DFT results

O on C's site in 4H-SiC (space group P63mc) (4H polytype, hexagonal (h) C site, charge +2, no free-carrier scattering, 1e20 defects/cm³) was studied in PBEsol (partly with r²SCAN force constants) + T-matrix and Boltzmann transport (remark: the same calculation in r2SCAN missed its lab check on dopants that give free carriers), where its average inverse relaxation time for phonon-defect scattering at 2 THz (mass term only) equals 0.0016 ns⁻¹, its average inverse relaxation time for phonon-defect scattering at 3 THz (mass term only) equals 0.0085 ns⁻¹, its average inverse relaxation time for phonon-defect scattering at 4 THz (mass term only) equals 0.028 ns⁻¹, its average inverse relaxation time for phonon-defect scattering at 6 THz (mass term only) equals 0.16 ns⁻¹, its average inverse relaxation time for phonon-defect scattering at 8 THz (mass term only) equals 0.93 ns⁻¹ and its average inverse relaxation time for phonon-defect scattering at 12 THz (mass term only) equals 0.74 ns⁻¹.

Within PBEsol (partly with r²SCAN force constants) + T-matrix and Boltzmann transport, substitutional aluminum on the zirconium site in m-zirconia (defect charge -1, concentration 1e20 cm⁻³, carrier-phonon scattering not included) (remark: the same calculation in r2SCAN missed its lab check on dopants that give free carriers; the host's anharmonic force constants fit less well than usual) is found to have an average inverse relaxation time for phonon-defect scattering at 1.5 THz (mass term only) of 0.24 ns⁻¹, an average inverse relaxation time for phonon-defect scattering at 2 THz (mass term only) of 0.72 ns⁻¹, an average inverse relaxation time for phonon-defect scattering at 3 THz (mass term only) of 4.1 ns⁻¹, an average inverse relaxation time for phonon-defect scattering at 4 THz (mass term only) of 12 ns⁻¹, an average inverse relaxation time for phonon-defect scattering at 6 THz (mass term only) of 50 ns⁻¹ and an average inverse relaxation time for phonon-defect scattering at 8 THz (mass term only) of 53 ns⁻¹.

Substitutional chlorine on the oxygen site in rutile germanium dioxide (defect charge +1, concentration 1e20 cm⁻³, carrier-phonon scattering not included) was studied in HSE06 (partly with r²SCAN force constants) + T-matrix and Boltzmann transport (remark: the same calculation in r2SCAN missed its lab check on dopants that give free carriers; rough, as an atom is too loosely held to be harmonic), where its average inverse relaxation time for phonon-defect scattering at 1.5 THz (mass term only) equals 0.011 ns⁻¹, its average inverse relaxation time for phonon-defect scattering at 2 THz (mass term only) equals 0.035 ns⁻¹, its average inverse relaxation time for phonon-defect scattering at 3 THz (mass term only) equals 0.18 ns⁻¹, its average inverse relaxation time for phonon-defect scattering at 4 THz (mass term only) equals 0.60 ns⁻¹, its average inverse relaxation time for phonon-defect scattering at 6 THz (mass term only) equals 11 ns⁻¹ and its average inverse relaxation time for phonon-defect scattering at 8 THz (mass term only) equals 28 ns⁻¹.

Within r²SCAN + T-matrix and Boltzmann transport, N on O's site in β-Ga2O3 (space group C2/m) (threefold (two tetrahedral Ga neighbors) O site, charge +1, N relaxed off the site, no free-carrier scattering, 1e20 defects/cm³) (remark: this method missed its lab check on dopants that give free carriers; the longest shear waves are probably too slow) is found to have an average inverse relaxation time for phonon-defect scattering at 1 THz (mass term only) of 6e-05 ns⁻¹.

Within PBEsol (partly with r²SCAN force constants) + T-matrix and Boltzmann transport, a hydrogen substitutional in alpha-germanium (1E20 defects/cm3 of charge -3, H shifted off its lattice site (interstitial-like, adjacent vacancy), phonon scattering by carriers not included) (remark: the same calculation in r2SCAN missed its lab check on dopants that give free carriers; rough, as its electronic state depends on the k-points; the host's gap nearly or wholly closes in this functional; rough, as an atom is too loosely held to be harmonic; sensitive to a small gap between the defect's levels) is found to have an average inverse relaxation time for phonon-defect scattering at 0.5 THz (mass term only) of 0.013 ns⁻¹, an average inverse relaxation time for phonon-defect scattering at 1 THz (mass term only) of 0.21 ns⁻¹, an average inverse relaxation time for phonon-defect scattering at 1.5 THz (mass term only) of 1.3 ns⁻¹, an average inverse relaxation time for phonon-defect scattering at 2 THz (mass term only) of 7.1 ns⁻¹, an average inverse relaxation time for phonon-defect scattering at 3 THz (mass term only) of 37 ns⁻¹ and an average inverse relaxation time for phonon-defect scattering at 4 THz (mass term only) of 12 ns⁻¹.

Substitutional barium on the magnesium site in B1 magnesium oxide (neutral defects at 1e20 cm⁻³) was studied in HSE06 (partly with r²SCAN force constants) + T-matrix and Boltzmann transport (remark: the same calculation in r2SCAN missed its lab check), where its average inverse relaxation time for phonon-defect scattering at 2 THz (mass term only) equals 3.6 ns⁻¹, its average inverse relaxation time for phonon-defect scattering at 3 THz (mass term only) equals 63 ns⁻¹, its average inverse relaxation time for phonon-defect scattering at 4 THz (mass term only) equals 450 ns⁻¹, its average inverse relaxation time for phonon-defect scattering at 6 THz (mass term only) equals 59 ns⁻¹, its average inverse relaxation time for phonon-defect scattering at 8 THz (mass term only) equals 28 ns⁻¹ and its average inverse relaxation time for phonon-defect scattering at 12 THz (mass term only) equals 21 ns⁻¹.

Sb on B's site in zinc-blende BP (space group F-43m) (charge +1, 1 unpaired electron, no free-carrier scattering, 1e20 defects/cm³) was studied in r²SCAN + T-matrix and Boltzmann transport (remark: this method missed its lab check on dopants that give free carriers; leaves out scattering by the defect's spin or reorientation), where its average inverse relaxation time for phonon-defect scattering at 1.5 THz (mass term only) equals 0.54 ns⁻¹, its average inverse relaxation time for phonon-defect scattering at 2 THz (mass term only) equals 2.1 ns⁻¹, its average inverse relaxation time for phonon-defect scattering at 3 THz (mass term only) equals 22 ns⁻¹, its average inverse relaxation time for phonon-defect scattering at 4 THz (mass term only) equals 310 ns⁻¹, its average inverse relaxation time for phonon-defect scattering at 6 THz (mass term only) equals 120 ns⁻¹ and its average inverse relaxation time for phonon-defect scattering at 8 THz (mass term only) equals 75 ns⁻¹.

Within r²SCAN + T-matrix and Boltzmann transport, substitutional zinc on the beryllium site in wurtzite beryllium oxide (defect charge -2, concentration 1e20 cm⁻³, carrier-phonon scattering not included) (remark: this method missed its lab check on dopants that give free carriers) is found to have an average inverse relaxation time for phonon-defect scattering at 3 THz (mass term only) of 3.2 ns⁻¹, an average inverse relaxation time for phonon-defect scattering at 4 THz (mass term only) of 17 ns⁻¹, an average inverse relaxation time for phonon-defect scattering at 6 THz (mass term only) of 360 ns⁻¹, an average inverse relaxation time for phonon-defect scattering at 8 THz (mass term only) of 110 ns⁻¹, an average inverse relaxation time for phonon-defect scattering at 12 THz (mass term only) of 52 ns⁻¹ and an average inverse relaxation time for phonon-defect scattering at 16 THz (mass term only) of 65 ns⁻¹.

A molybdenum substitutional in cubic carbon (C) (space group Fd-3m, #227) (q = +1, 1 unpaired spin, defect density 1e20 cm⁻³, without phonon-carrier scattering) was studied in HSE06 (partly with r²SCAN force constants) + T-matrix and Boltzmann transport (remark: the same calculation in r2SCAN missed its lab check on dopants that give free carriers; leaves out scattering by the defect's spin or reorientation; rough, as its electronic state depends on the k-points), where its average inverse relaxation time for phonon-defect scattering at 4 THz (mass term only) equals 3.1 ns⁻¹, its average inverse relaxation time for phonon-defect scattering at 6 THz (mass term only) equals 35 ns⁻¹, its average inverse relaxation time for phonon-defect scattering at 8 THz (mass term only) equals 540 ns⁻¹, its average inverse relaxation time for phonon-defect scattering at 12 THz (mass term only) equals 150 ns⁻¹, its average inverse relaxation time for phonon-defect scattering at 16 THz (mass term only) equals 67 ns⁻¹ and its average inverse relaxation time for phonon-defect scattering at 24 THz (mass term only) equals 75 ns⁻¹.

Substitutional lanthanum on the boron site in cubic boron nitride (neutral defects at 1e20 cm⁻³) was studied in PBEsol (partly with r²SCAN force constants) + T-matrix and Boltzmann transport (remark: the same calculation in r2SCAN missed its lab check; from a small supercell, whose images affect the defect strongly), where its average inverse relaxation time for phonon-defect scattering at 3 THz (mass term only) equals 4.3 ns⁻¹, its average inverse relaxation time for phonon-defect scattering at 4 THz (mass term only) equals 26 ns⁻¹, its average inverse relaxation time for phonon-defect scattering at 6 THz (mass term only) equals 1000 ns⁻¹, its average inverse relaxation time for phonon-defect scattering at 8 THz (mass term only) equals 170 ns⁻¹, its average inverse relaxation time for phonon-defect scattering at 12 THz (mass term only) equals 60 ns⁻¹ and its average inverse relaxation time for phonon-defect scattering at 16 THz (mass term only) equals 59 ns⁻¹.

Within PBEsol (partly with r²SCAN force constants) + T-matrix and Boltzmann transport, substitutional arsenic on the zinc site in rhombohedral indium gallium zinc oxide (ZnInGaO<sub>4</sub>) (space group R3m, #160) (ordered structure, +1 charge state, defect concentration 1×10²⁰ cm⁻³, electron-phonon scattering neglected) (remark: the same calculation in r2SCAN missed its lab check on dopants that give free carriers; the real, disordered material conducts heat much less well; rough, as it relaxed to another structure than r2SCAN's; that move may be an artifact of one k-point) is found to have an average inverse relaxation time for phonon-defect scattering at 0.5 THz (mass term only) of 0.00012 ns⁻¹, an average inverse relaxation time for phonon-defect scattering at 1 THz (mass term only) of 0.0021 ns⁻¹, an average inverse relaxation time for phonon-defect scattering at 1.5 THz (mass term only) of 0.012 ns⁻¹, an average inverse relaxation time for phonon-defect scattering at 2 THz (mass term only) of 0.063 ns⁻¹, an average inverse relaxation time for phonon-defect scattering at 3 THz (mass term only) of 1.2 ns⁻¹ and an average inverse relaxation time for phonon-defect scattering at 4 THz (mass term only) of 3.6 ns⁻¹.

Substitutional hydrogen on the phosphorus site in zinc-blende aluminum phosphide (q = +2, H relaxed off-site, no electron–phonon scattering, defect density 1e20 cm⁻³) was studied in PBEsol (partly with r²SCAN force constants) + T-matrix and Boltzmann transport (remark: the same calculation in r2SCAN missed its lab check on dopants that give free carriers), where its average inverse relaxation time for phonon-defect scattering at 1 THz (mass term only) equals 0.048 ns⁻¹, its average inverse relaxation time for phonon-defect scattering at 1.5 THz (mass term only) equals 0.25 ns⁻¹, its average inverse relaxation time for phonon-defect scattering at 2 THz (mass term only) equals 0.83 ns⁻¹, its average inverse relaxation time for phonon-defect scattering at 3 THz (mass term only) equals 5.8 ns⁻¹, its average inverse relaxation time for phonon-defect scattering at 4 THz (mass term only) equals 23 ns⁻¹ and its average inverse relaxation time for phonon-defect scattering at 6 THz (mass term only) equals 86 ns⁻¹.

Substitutional selenium on the nitrogen site in w-aluminum nitride (defect charge -1, concentration 1e20 cm⁻³, carrier-phonon scattering not included) was studied in HSE06 (partly with r²SCAN force constants) + T-matrix and Boltzmann transport (remark: the same calculation in r2SCAN missed its lab check on dopants that give free carriers), where its average inverse relaxation time for phonon-defect scattering at 2 THz (mass term only) equals 0.82 ns⁻¹, its average inverse relaxation time for phonon-defect scattering at 3 THz (mass term only) equals 5.6 ns⁻¹, its average inverse relaxation time for phonon-defect scattering at 4 THz (mass term only) equals 30 ns⁻¹, its average inverse relaxation time for phonon-defect scattering at 6 THz (mass term only) equals 200 ns⁻¹, its average inverse relaxation time for phonon-defect scattering at 8 THz (mass term only) equals 60 ns⁻¹ and its average inverse relaxation time for phonon-defect scattering at 12 THz (mass term only) equals 89 ns⁻¹.

Within PBEsol (partly with r²SCAN force constants) + T-matrix and Boltzmann transport, substitutional hydrogen on the oxygen site in α-alumina (space group R-3c, #167) (defect charge +1, concentration 1e20 cm⁻³, carrier-phonon scattering not included) (remark: the same calculation in r2SCAN missed its lab check on dopants that give free carriers) is found to have an average inverse relaxation time for phonon-defect scattering at 2 THz (mass term only) of 0.023 ns⁻¹, an average inverse relaxation time for phonon-defect scattering at 3 THz (mass term only) of 0.11 ns⁻¹, an average inverse relaxation time for phonon-defect scattering at 4 THz (mass term only) of 0.32 ns⁻¹, an average inverse relaxation time for phonon-defect scattering at 6 THz (mass term only) of 1.4 ns⁻¹, an average inverse relaxation time for phonon-defect scattering at 8 THz (mass term only) of 2.6 ns⁻¹ and an average inverse relaxation time for phonon-defect scattering at 12 THz (mass term only) of 14 ns⁻¹.

Within PBEsol (partly with r²SCAN force constants) + T-matrix and Boltzmann transport, substitutional bismuth on the arsenic site in zinc-blende gallium arsenide (neutral defects at 1e20 cm⁻³) (remark: the same calculation in r2SCAN missed its lab check) is found to have an average inverse relaxation time for phonon-defect scattering at 0.5 THz (mass term only) of 0.055 ns⁻¹, an average inverse relaxation time for phonon-defect scattering at 1 THz (mass term only) of 1.6 ns⁻¹, an average inverse relaxation time for phonon-defect scattering at 1.5 THz (mass term only) of 37 ns⁻¹, an average inverse relaxation time for phonon-defect scattering at 2 THz (mass term only) of 38 ns⁻¹, an average inverse relaxation time for phonon-defect scattering at 3 THz (mass term only) of 18 ns⁻¹ and an average inverse relaxation time for phonon-defect scattering at 4 THz (mass term only) of 28 ns⁻¹.

Within r²SCAN + T-matrix and Boltzmann transport, P on Si's site in beta-Si3N4 (space group P63/m) (charge +1, no free-carrier scattering, 1e20 defects/cm³) (remark: this method missed its lab check on dopants that give free carriers; this method makes the pure crystal's conductivity far too high) is found to have an average inverse relaxation time for phonon-defect scattering at 2 THz (mass term only) of 0.0014 ns⁻¹, an average inverse relaxation time for phonon-defect scattering at 3 THz (mass term only) of 0.0095 ns⁻¹, an average inverse relaxation time for phonon-defect scattering at 4 THz (mass term only) of 0.024 ns⁻¹, an average inverse relaxation time for phonon-defect scattering at 6 THz (mass term only) of 0.18 ns⁻¹, an average inverse relaxation time for phonon-defect scattering at 8 THz (mass term only) of 0.63 ns⁻¹ and an average inverse relaxation time for phonon-defect scattering at 12 THz (mass term only) of 0.78 ns⁻¹.

Within HSE06 (partly with r²SCAN force constants) + T-matrix and Boltzmann transport, substitutional mercury on the gallium site in α-gallium nitride (defect charge -1, concentration 1e20 cm⁻³, carrier-phonon scattering not included) (remark: the same calculation in r2SCAN missed its lab check on dopants that give free carriers; from a small supercell, whose images affect the defect strongly) is found to have an average inverse relaxation time for phonon-defect scattering at 1 THz (mass term only) of 0.18 ns⁻¹, an average inverse relaxation time for phonon-defect scattering at 1.5 THz (mass term only) of 1.1 ns⁻¹, an average inverse relaxation time for phonon-defect scattering at 2 THz (mass term only) of 5.2 ns⁻¹, an average inverse relaxation time for phonon-defect scattering at 3 THz (mass term only) of 110 ns⁻¹, an average inverse relaxation time for phonon-defect scattering at 4 THz (mass term only) of 81 ns⁻¹ and an average inverse relaxation time for phonon-defect scattering at 6 THz (mass term only) of 35 ns⁻¹.

Within HSE06 (partly with r²SCAN force constants) + T-matrix and Boltzmann transport, substitutional bismuth on the phosphorus site in zinc-blende indium phosphide (neutral defects at 1e20 cm⁻³) (remark: the same calculation in r2SCAN missed its lab check) is found to have an average inverse relaxation time for phonon-defect scattering at 0.5 THz (mass term only) of 0.12 ns⁻¹, an average inverse relaxation time for phonon-defect scattering at 1 THz (mass term only) of 3.9 ns⁻¹, an average inverse relaxation time for phonon-defect scattering at 1.5 THz (mass term only) of 75 ns⁻¹, an average inverse relaxation time for phonon-defect scattering at 2 THz (mass term only) of 32 ns⁻¹ and an average inverse relaxation time for phonon-defect scattering at 3 THz (mass term only) of 16 ns⁻¹.

Substitutional zinc on the aluminum site in B3 aluminum arsenide (defect charge -1, concentration 1e20 cm⁻³, carrier-phonon scattering not included) was studied in HSE06 (partly with r²SCAN force constants) + T-matrix and Boltzmann transport (remark: the same calculation in r2SCAN missed its lab check on dopants that give free carriers), where its average inverse relaxation time for phonon-defect scattering at 0.5 THz (mass term only) equals 0.0042 ns⁻¹, its average inverse relaxation time for phonon-defect scattering at 1 THz (mass term only) equals 0.082 ns⁻¹, its average inverse relaxation time for phonon-defect scattering at 1.5 THz (mass term only) equals 0.60 ns⁻¹, its average inverse relaxation time for phonon-defect scattering at 2 THz (mass term only) equals 3.7 ns⁻¹, its average inverse relaxation time for phonon-defect scattering at 3 THz (mass term only) equals 20 ns⁻¹ and its average inverse relaxation time for phonon-defect scattering at 4 THz (mass term only) equals 12 ns⁻¹.

Within r²SCAN + T-matrix and Boltzmann transport, substitutional nitrogen on the oxygen site in monoclinic hafnium oxide (space group P2<sub>1</sub>/c, #14) (three-coordinate oxygen site, charge state -1, defect density 1 × 10^20 cm^-3, without electron-phonon scattering) (remark: this method missed its lab check on dopants that give free carriers; the host's anharmonic force constants fit less well than usual) is found to have an average inverse relaxation time for phonon-defect scattering at 1.5 THz (mass term only) of 0.00015 ns⁻¹, an average inverse relaxation time for phonon-defect scattering at 2 THz (mass term only) of 0.00045 ns⁻¹, an average inverse relaxation time for phonon-defect scattering at 3 THz (mass term only) of 0.0024 ns⁻¹, an average inverse relaxation time for phonon-defect scattering at 4 THz (mass term only) of 0.016 ns⁻¹, an average inverse relaxation time for phonon-defect scattering at 6 THz (mass term only) of 0.28 ns⁻¹ and an average inverse relaxation time for phonon-defect scattering at 8 THz (mass term only) of 5.3 ns⁻¹.

Ca on Ge's site in zinc-blende GeSi (space group F-43m) (ordered model, charge -2, Ca relaxed off the site, no free-carrier scattering, 1e20 defects/cm³) was studied in r²SCAN + T-matrix and Boltzmann transport (remark: this method missed its lab check on dopants that give free carriers; the real, disordered material conducts heat much less well; rough, as an atom is too loosely held to be harmonic), where its average inverse relaxation time for phonon-defect scattering at 0.5 THz (mass term only) equals 0.0019 ns⁻¹, its average inverse relaxation time for phonon-defect scattering at 1 THz (mass term only) equals 0.032 ns⁻¹, its average inverse relaxation time for phonon-defect scattering at 1.5 THz (mass term only) equals 0.17 ns⁻¹, its average inverse relaxation time for phonon-defect scattering at 2 THz (mass term only) equals 0.65 ns⁻¹, its average inverse relaxation time for phonon-defect scattering at 3 THz (mass term only) equals 7.0 ns⁻¹ and its average inverse relaxation time for phonon-defect scattering at 4 THz (mass term only) equals 25 ns⁻¹.

Within r²SCAN + T-matrix and Boltzmann transport, a scandium substitutional in diamond cubic silicon (space group Fd-3m, #227) (defect charge -1, concentration 1e20 cm⁻³, carrier-phonon scattering not included) (remark: this method missed its lab check on dopants that give free carriers; its structure depends on the supercell's size) is found to have an average inverse relaxation time for phonon-defect scattering at 1 THz (mass term only) of 0.0098 ns⁻¹, an average inverse relaxation time for phonon-defect scattering at 1.5 THz (mass term only) of 0.055 ns⁻¹, an average inverse relaxation time for phonon-defect scattering at 2 THz (mass term only) of 0.21 ns⁻¹, an average inverse relaxation time for phonon-defect scattering at 3 THz (mass term only) of 2.2 ns⁻¹, an average inverse relaxation time for phonon-defect scattering at 4 THz (mass term only) of 15 ns⁻¹ and an average inverse relaxation time for phonon-defect scattering at 6 THz (mass term only) of 12 ns⁻¹.

Within r²SCAN + T-matrix and Boltzmann transport, Pt on In's site in bixbyite In2O3 (space group Ia-3) (S6-symmetric In site, charge +1, no free-carrier scattering, 1e20 defects/cm³) (remark: this method missed its lab check on dopants that give free carriers) is found to have an average inverse relaxation time for phonon-defect scattering at 0.5 THz (mass term only) of 0.0079 ns⁻¹, an average inverse relaxation time for phonon-defect scattering at 1 THz (mass term only) of 0.14 ns⁻¹, an average inverse relaxation time for phonon-defect scattering at 1.5 THz (mass term only) of 0.95 ns⁻¹, an average inverse relaxation time for phonon-defect scattering at 2 THz (mass term only) of 5.3 ns⁻¹, an average inverse relaxation time for phonon-defect scattering at 3 THz (mass term only) of 34 ns⁻¹ and an average inverse relaxation time for phonon-defect scattering at 4 THz (mass term only) of 27 ns⁻¹.

Substitutional fluorine on the arsenic site in c-boron arsenide (neutral, F relaxed off-center, defect concentration 1 × 10²⁰ cm⁻³) was studied in HSE06 (partly with r²SCAN force constants) + T-matrix and Boltzmann transport (remark: the same calculation in r2SCAN missed its lab check; from a small supercell, whose images affect the defect strongly), where its average inverse relaxation time for phonon-defect scattering at 1.5 THz (mass term only) equals 0.11 ns⁻¹, its average inverse relaxation time for phonon-defect scattering at 2 THz (mass term only) equals 0.35 ns⁻¹, its average inverse relaxation time for phonon-defect scattering at 3 THz (mass term only) equals 1.7 ns⁻¹, its average inverse relaxation time for phonon-defect scattering at 4 THz (mass term only) equals 5.8 ns⁻¹, its average inverse relaxation time for phonon-defect scattering at 6 THz (mass term only) equals 35 ns⁻¹ and its average inverse relaxation time for phonon-defect scattering at 8 THz (mass term only) equals 62 ns⁻¹.